formula & symmetry & system & method & remark & result \\
\hline
calcium pyroniobate & P2$_{1}$ & electrons as charge carriers & r2SCAN with spin–orbit coupling & - & Seebeck coefficient S at T = 900 K and doping concentration 1e+18 cm⁻³ -724 uV/K; Seebeck coefficient S at T = 900 K and doping concentration 1e+19 cm⁻³ -526 uV/K; Seebeck coefficient S at T = 900 K and doping concentration 1e+20 cm⁻³ -329 uV/K; Seebeck coefficient S at T = 900 K and doping concentration 1e+21 cm⁻³ -145 uV/K \\
wurtz-stannite CdCu$_{2}$SiSe$_{4}$ & - & electrons as charge carriers & HSE06 with spin–orbit coupling & - & Seebeck coefficient S at T = 900 K and doping concentration 1e+18 cm⁻³ -395 uV/K; Seebeck coefficient S at T = 900 K and doping concentration 1e+19 cm⁻³ -207 uV/K; Seebeck coefficient S at T = 900 K and doping concentration 1e+20 cm⁻³ -77 uV/K \\
DyMoB4 & Pbam & electrons & HSE & - & Seebeck coefficient S at T = 900 K and doping concentration 1e+18 cm⁻³ -43 uV/K; Seebeck coefficient S at T = 900 K and doping concentration 1e+19 cm⁻³ -170 uV/K; Seebeck coefficient S at T = 900 K and doping concentration 1e+20 cm⁻³ -311 uV/K; Seebeck coefficient S at T = 900 K and doping concentration 1e+21 cm⁻³ -144 uV/K \\
Ga$_{4}$CdSb$_{4}$Se & R3m & electrons as charge carriers & r2SCAN with spin–orbit coupling & The undoped crystal's own electrons and holes change the coefficient by 10 μV/K or more up to 10¹⁸ per cm³ at 600 K and up to 10¹⁸ at 900 K, and the second set's often at heavier doping and lower temperature too. Those values hang on the gap, and on giving electrons and holes the same relaxation time. r2SCAN usually makes a gap too narrow. HSE06 gives these bands a gap of 0.60 eV & Seebeck coefficient S at T = 900 K and doping concentration 1e+18 cm⁻³ -225 uV/K; Seebeck coefficient S at T = 900 K and doping concentration 1e+19 cm⁻³ -247 uV/K; Seebeck coefficient S at T = 900 K and doping concentration 1e+20 cm⁻³ -170 uV/K \\
Ba2CaMgAl2F14 & C2/c & holes & r2SCAN with spin–orbit coupling & The holes are so heavy that they may hop rather than move in bands, which the calculation assumes & Seebeck coefficient S at T = 900 K and doping concentration 1e+18 cm⁻³ 836 uV/K; Seebeck coefficient S at T = 900 K and doping concentration 1e+19 cm⁻³ 638 uV/K; Seebeck coefficient S at T = 900 K and doping concentration 1e+20 cm⁻³ 439 uV/K; Seebeck coefficient S at T = 900 K and doping concentration 1e+21 cm⁻³ 239 uV/K \\
Ba3Mg2Sb4 & C2/m & electrons & HSE06 with spin–orbit coupling & - & Seebeck coefficient S at T = 900 K and doping concentration 1e+18 cm⁻³ -25 uV/K; Seebeck coefficient S at T = 900 K and doping concentration 1e+19 cm⁻³ -30 uV/K; Seebeck coefficient S at T = 900 K and doping concentration 1e+20 cm⁻³ -72 uV/K \\
double perovskite La$_{2}$LiSbO$_{6}$ & - & electrons as charge carriers & HSE06 with spin–orbit coupling & - & Seebeck coefficient S at T = 900 K and doping concentration 1e+18 cm⁻³ -608 uV/K; Seebeck coefficient S at T = 900 K and doping concentration 1e+19 cm⁻³ -410 uV/K; Seebeck coefficient S at T = 900 K and doping concentration 1e+20 cm⁻³ -219 uV/K; Seebeck coefficient S at T = 900 K and doping concentration 1e+21 cm⁻³ -77 uV/K \\
tin(IV) fluoride & I4/mmm & electrons as charge carriers & r2SCAN with spin–orbit coupling & - & Seebeck coefficient S at T = 900 K and doping concentration 1e+18 cm⁻³ -565 uV/K; Seebeck coefficient S at T = 900 K and doping concentration 1e+19 cm⁻³ -368 uV/K; Seebeck coefficient S at T = 900 K and doping concentration 1e+20 cm⁻³ -182 uV/K \\
BaSr5O6 & C2/m & electrons & r2SCAN with spin–orbit coupling & - & Seebeck coefficient S at T = 900 K and doping concentration 1e+18 cm⁻³ -660 uV/K; Seebeck coefficient S at T = 900 K and doping concentration 1e+19 cm⁻³ -462 uV/K; Seebeck coefficient S at T = 900 K and doping concentration 1e+20 cm⁻³ -268 uV/K; Seebeck coefficient S at T = 900 K and doping concentration 1e+21 cm⁻³ -96 uV/K \\
SbB$_{3}$O$_{6}$ & C2 & valence-band holes & r2SCAN with spin–orbit coupling & - & Seebeck coefficient S at T = 900 K and doping concentration 1e+18 cm⁻³ 790 uV/K; Seebeck coefficient S at T = 900 K and doping concentration 1e+19 cm⁻³ 592 uV/K; Seebeck coefficient S at T = 900 K and doping concentration 1e+20 cm⁻³ 394 uV/K; Seebeck coefficient S at T = 900 K and doping concentration 1e+21 cm⁻³ 202 uV/K \\
magnesium orthotellurate & R$\bar{3}$ & electrons as charge carriers & HSE06 with spin–orbit coupling & - & Seebeck coefficient S at T = 900 K and doping concentration 1e+18 cm⁻³ -530 uV/K; Seebeck coefficient S at T = 900 K and doping concentration 1e+19 cm⁻³ -333 uV/K; Seebeck coefficient S at T = 900 K and doping concentration 1e+20 cm⁻³ -152 uV/K \\
2H-calcium digermanide & - & electrons as charge carriers & HSE06 with spin–orbit coupling & - & Seebeck coefficient S at T = 900 K and doping concentration 1e+18 cm⁻³ -70 uV/K; Seebeck coefficient S at T = 900 K and doping concentration 1e+19 cm⁻³ -71 uV/K; Seebeck coefficient S at T = 900 K and doping concentration 1e+20 cm⁻³ -77 uV/K; Seebeck coefficient S at T = 900 K and doping concentration 1e+21 cm⁻³ -82 uV/K \\
TiAg$_{3}$Y$_{3}$S$_{8}$ & R$\bar{3}$m & valence-band holes & HSE06 with spin–orbit coupling & - & Seebeck coefficient S at T = 900 K and doping concentration 1e+18 cm⁻³ 729 uV/K; Seebeck coefficient S at T = 900 K and doping concentration 1e+19 cm⁻³ 531 uV/K; Seebeck coefficient S at T = 900 K and doping concentration 1e+20 cm⁻³ 333 uV/K; Seebeck coefficient S at T = 900 K and doping concentration 1e+21 cm⁻³ 149 uV/K \\
delafossite CuPrO$_{2}$ & - & electrons as charge carriers & r2SCAN with spin–orbit coupling & - & Seebeck coefficient S at T = 900 K and doping concentration 1e+18 cm⁻³ -694 uV/K; Seebeck coefficient S at T = 900 K and doping concentration 1e+19 cm⁻³ -496 uV/K; Seebeck coefficient S at T = 900 K and doping concentration 1e+20 cm⁻³ -301 uV/K; Seebeck coefficient S at T = 900 K and doping concentration 1e+21 cm⁻³ -129 uV/K \\
cubic strontium zirconate & Pm$\bar{3}$m & electrons as charge carriers & r2SCAN with spin–orbit coupling & - & Seebeck coefficient S at T = 900 K and doping concentration 1e+18 cm⁻³ -690 uV/K; Seebeck coefficient S at T = 900 K and doping concentration 1e+19 cm⁻³ -492 uV/K; Seebeck coefficient S at T = 900 K and doping concentration 1e+20 cm⁻³ -298 uV/K; Seebeck coefficient S at T = 900 K and doping concentration 1e+21 cm⁻³ -130 uV/K \\
AlGa$_{7}$P$_{8}$ & F$\bar{4}$3m & valence-band holes & HSE06 with spin–orbit coupling & - & Seebeck coefficient S at T = 900 K and doping concentration 1e+18 cm⁻³ 682 uV/K; Seebeck coefficient S at T = 900 K and doping concentration 1e+19 cm⁻³ 484 uV/K; Seebeck coefficient S at T = 900 K and doping concentration 1e+20 cm⁻³ 290 uV/K; Seebeck coefficient S at T = 900 K and doping concentration 1e+21 cm⁻³ 116 uV/K \\